Computed values

Q: What does B3LYP-D4/C-PCM give for the fifth transition state in the aqueous cleavage of the Ge-N bond of GeF3-NHGe(OH)3 (a cluster model of the oxidised surface of a nitride of Ge) by water (3 further explicit waters, in pure water, associative path; at this point: Ge-N breaks)?
A: The Ge(central)–N(leaving) bond length is 3.336 Å and the imaginary frequency magnitude is 56 cm-1.

Q: What does B3LYP-D4/C-PCM give for the third intermediate in the aqueous cleavage of the Ge-N bond of GeF3-NH2 (a cluster model of the oxidised surface of a nitride of Ge) by HF with H3O⁺ (3 further explicit waters, etchant at 1 mol/L, its parts already together, associative path; at this point: adduct)?
A: The Ge(central)–N(leaving) bond length is 1.996 Å, the Ge-O bond length (entering group) is 1.996 Å and the angle between the newly bound group and the leaving group at the reaction center is 88 degrees.